Simulation summary

Crystal; Case; Theory; Remark; Result
TiN(001)/m-HfO2(010)/TiN(001) stack with 3.7 extra O atoms per nm²; "C on O's site (2.2 Å into the monoclinic HfO2(010) from the electrode's outer plane; nearest its centre are C at 0.0 Å, Ti at 1.9 Å and Hf at 2.2 Å) in a stack"; PBEsol on r2SCAN geometries; "atoms' shifts narrowly missed their lab check; one small model of the interface"; "initial-state O 1s BE with the defect minus that without it, for one atom 2.8 Å from the defect center 0.04 eV; initial-state O 1s BE with the defect minus that without it, for one atom 2.9 Å from the defect center -0.14 eV; defect-induced N 1s BE shift without final-state effects (one atom 3.0 Å from the defect center, lower signed value of the 2 site types there) -0.06 eV; initial-state N 1s core-level shift (CLS) in binding energy due to the defect for a single atom at 3.0 Å from its centre (higher in value of 2 inequivalent sites there) 0.02 eV; initial-state O 1s BE with the defect minus that without it, for one atom 3.0 Å from the defect center -0.06 eV; defect-induced N 1s core-level binding energy shift (initial-state approximation, mean of 2 atoms at 3.1 Å from the defect centre) -0.09 eV"
HfO2/SiO2 on Si(001) (model 2); "Si dangling bond (backed by two Si and one O) (charge 0; spin moment 1 μB; 0.6 Å into the Si from the Si/SiO2 interface at the channel's upper face; nearest its centre are Si at 0.0 Å, O at 1.7 Å and Si at 2.3 Å) in a stack"; PBEsol on HSE06 geometries; "atoms' shifts narrowly missed their lab check; one small model of the interface"; "initial-state O 1s BE with the defect minus that without it, for one atom 4.3 Å from the defect center 0.00 eV; initial-state Si 2p BE with the defect minus that without it, for one atom 4.3 Å from the defect center 0.00 eV"
nitrided SiO2 on the (0001) and (000-1) faces of 4H-SiC; "Si dangling bond (backed by three C) (charge -1; 0.5 Å into the 4H-SiC from the interface at the Si face (0001) of 4H-SiC; nearest its centre are Si at 0.0 Å, C at 2.0 Å and C at 2.0 Å) in a stack"; PBEsol on HSE06 geometries; "atoms' shifts narrowly missed their lab check; one small model of the interface"; "defect-induced O 1s core-level binding energy shift (initial-state approximation, mean of 2 atoms at 3.4 Å from the defect centre) -0.48 eV; initial-state O 1s BE with the defect minus that without it, for one atom 3.5 Å from the defect center -0.46 eV"
amorphous ZrO2 on amorphous Al2O3; "O vacancy (charge 0; 0.6 Å into the amorphous ZrO2 from the interface; nearest its centre are Al at 1.8 Å, Zr at 2.0 Å and Zr at 2.2 Å) in a stack"; PBEsol on HSE06 geometries; "atoms' shifts narrowly missed their lab check; one small model of the interface"; "defect-induced O 1s core-level binding energy shift (initial-state approximation, mean of 2 atoms at 3.7 Å from the defect centre) 0.02 eV; initial-state Al 2p BE with the defect minus that without it, for one atom 3.9 Å from the defect center 0.07 eV"
HfO2/SiO2 on (001) Si0.75Ge0.25 coherently strained to silicon; "Si dangling bond (backed by two Ge and one Si) (charge 0; spin moment 1 μB; 0.6 Å into the Si0.75Ge0.25 from the Si0.75Ge0.25/SiO2 interface at the channel's lower face; nearest its centre are Si at 0.0 Å, Ge at 2.4 Å and Ge at 2.4 Å) in a stack"; PBEsol on HSE06 geometries; "atoms' shifts narrowly missed their lab check; one small model of the interface; the alloy is an ordered stand-in"; "defect-induced O 1s core-level binding energy shift (initial-state approximation, mean of 2 atoms at 3.6 Å from the defect centre) -0.03 eV; defect-induced Si 2p core-level binding energy shift (initial-state approximation, mean of 3 atoms at 3.7 Å from the defect centre) -0.04 eV; initial-state Si 2p BE with the defect minus that without it, for one atom 3.9 Å from the defect center -0.04 eV; initial-state Si 2p BE with the defect minus that without it, for one atom 4.0 Å from the defect center -0.03 eV; initial-state O 1s BE with the defect minus that without it, for one atom 4.0 Å from the defect center -0.03 eV"
Si4O5N2 on Si(001); "N vacancy (charge 0; spin moment 1 μB; 1.0 Å into the amorphous Si4O5N2 from the interface; nearest its centre are O at 0.4 Å, Si at 1.7 Å and Si at 2.0 Å) in a stack"; PBEsol on HSE06 geometries; "atoms' shifts narrowly missed their lab check; one small model of the interface; atoms move off their sites"; "initial-state O 1s BE with the defect minus that without it, for one atom 0.4 Å from the defect center 0.09 eV; initial-state Si 2p BE with the defect minus that without it, for one atom 1.7 Å from the defect center 0.24 eV; initial-state Si 2p BE with the defect minus that without it, for one atom 2.0 Å from the defect center 0.07 eV; initial-state Si 2p BE with the defect minus that without it, for one atom 2.4 Å from the defect center -1.06 eV; initial-state O 1s BE with the defect minus that without it, for one atom 2.6 Å from the defect center 0.11 eV; initial-state O 1s BE with the defect minus that without it, for one atom 2.7 Å from the defect center 0.24 eV"
amorphous HfO2 on monolayer MoS2; "interstitial H (charge +1; 5.9 Å into the amorphous HfO2 from the interface; nearest its centre are H at 0.0 Å, O at 1.0 Å and O at 1.9 Å) in a stack"; PBEsol on HSE06+D3(BJ) geometries; "atoms' shifts narrowly missed their lab check; one small model of the interface"; "defect-induced O 1s BE shift without final-state effects (one atom 3.5 Å from the defect center, lower signed value of the 2 site types there) 0.10 eV; initial-state O 1s core-level shift (CLS) in binding energy due to the defect for a single atom at 3.5 Å from its centre (higher in value of 2 inequivalent sites there) 0.16 eV; initial-state O 1s BE with the defect minus that without it, for one atom 3.6 Å from the defect center 0.08 eV"
SiO2/Si(001) (model 3); "Si dangling bond (backed by three Si, a model of the Pb1 centre) with added F (charge 0; 0.2 Å into the Si from the interface; nearest its centre are F at 0.8 Å, Si at 0.8 Å and Si at 2.5 Å) in a stack"; PBEsol on HSE06 geometries; "atoms' shifts narrowly missed their lab check; one small model of the interface"; "initial-state O 1s core-level shift (CLS) in binding energy due to the defect for a single atom at 3.8 Å from its centre (higher in value of 2 inequivalent sites there) 0.04 eV; initial-state Si 2p BE with the defect minus that without it, for one atom 3.9 Å from the defect center 0.01 eV; initial-state Si 2p BE with the defect minus that without it, for one atom 4.0 Å from the defect center -0.06 eV; initial-state O 1s BE with the defect minus that without it, for one atom 4.0 Å from the defect center -0.05 eV; initial-state Si 2p BE with the defect minus that without it, for one atom 4.1 Å from the defect center 0.05 eV; initial-state Si 2p BE with the defect minus that without it, for one atom 4.2 Å from the defect center 0.06 eV"
amorphous Al2O3 on amorphous In3GaZn2O8; "O vacancy (charge +2; 0.1 Å into the amorphous In3GaZn2O8 from the interface; nearest its centre are O at 1.6 Å, O at 1.7 Å and Ga at 1.9 Å) in a stack"; PBEsol on HSE06 geometries; "atoms' shifts narrowly missed their lab check; one small model of the interface; includes a wider rearrangement of the stack; atoms move off their sites"; "initial-state O 1s BE with the defect minus that without it, for one atom 2.7 Å from the defect center 0.25 eV; defect-induced O 1s BE shift without final-state effects (one atom 2.9 Å from the defect center, lower signed value of the 2 site types there) -0.01 eV; initial-state O 1s core-level shift (CLS) in binding energy due to the defect for a single atom at 2.9 Å from its centre (higher in value of 2 inequivalent sites there) 0.91 eV; initial-state O 1s BE with the defect minus that without it, for one atom 3.1 Å from the defect center 0.25 eV; initial-state Al 2p BE with the defect minus that without it, for one atom 3.3 Å from the defect center 0.49 eV; initial-state O 1s BE with the defect minus that without it, for one atom 3.4 Å from the defect center -0.33 eV"
amorphous HfO2 on amorphous InGaZn4O7; "O vacancy with 2 N in place of 2 O beside it (charge +2; 0.8 Å into the amorphous InGaZn4O7 from the interface; nearest its centre are N at 0.4 Å, N at 1.1 Å and Hf at 2.0 Å) in a stack"; PBEsol on HSE06 geometries; "atoms' shifts narrowly missed their lab check; one small model of the interface; includes a wider rearrangement of the stack; atoms move off their sites"; "initial-state O 1s BE shift due to the defect for the atom with the 2nd highest of 5 distinct values 3.4 Å from its center 0.57 eV; initial-state ΔBE(O 1s) due to the defect (single atom, highest ΔBE of 5 site types 3.4 Å from defect center) 0.78 eV; defect-induced O 1s BE shift without final-state effects (one atom 3.5 Å from the defect center, lower signed value of the 2 site types there) 0.49 eV; initial-state O 1s core-level shift (CLS) in binding energy due to the defect for a single atom at 3.5 Å from its centre (higher in value of 2 inequivalent sites there) 0.82 eV; initial-state O 1s BE with the defect minus that without it, for one atom 3.7 Å from the defect center 0.29 eV; initial-state O 1s BE with the defect minus that without it, for one atom 4.1 Å from the defect center -0.28 eV"
monoclinic HfO2(001) film on an amorphous SiO2 substrate; "O vacancy (charge +2; 0.2 Å into the monoclinic HfO2 from the interface; nearest its centre are O at 1.3 Å, Si at 1.5 Å and O at 1.7 Å) in a stack"; PBEsol on HSE06 geometries; "atoms' shifts narrowly missed their lab check; one small model of the interface; includes a wider rearrangement of the stack; atoms move off their sites; the defect has rebonded away from its first site; not converged with the cell's size"; "initial-state O 1s BE with the defect minus that without it, for one atom 1.3 Å from the defect center 0.18 eV; initial-state Si 2p BE with the defect minus that without it, for one atom 1.5 Å from the defect center 0.44 eV; initial-state O 1s BE with the defect minus that without it, for one atom 1.7 Å from the defect center 1.40 eV; initial-state O 1s BE with the defect minus that without it, for one atom 2.2 Å from the defect center 0.50 eV; initial-state Hf 4f BE with the defect minus that without it, for one atom 2.2 Å from the defect center 0.59 eV; initial-state Hf 4f BE with the defect minus that without it, for one atom 2.5 Å from the defect center 0.72 eV"
SiO2-capped Si0.75Ge0.25(110) pseudomorphically strained to silicon; "O vacancy (charge 0; 4.7 Å into the amorphous SiO2 from the interface; nearest its centre are Si at 1.2 Å, Si at 1.4 Å and O at 2.1 Å) in a stack"; PBEsol on HSE06 geometries; "atoms' shifts narrowly missed their lab check; one small model of the interface"; "initial-state O 1s BE with the defect minus that without it, for one atom 3.3 Å from the defect center -0.02 eV; initial-state Si 2p BE with the defect minus that without it, for one atom 3.4 Å from the defect center 0.04 eV; initial-state Si 2p BE with the defect minus that without it, for one atom 3.6 Å from the defect center 0.03 eV; initial-state O 1s BE with the defect minus that without it, for one atom 3.7 Å from the defect center -0.06 eV; initial-state Si 2p BE with the defect minus that without it, for one atom 3.7 Å from the defect center -0.07 eV"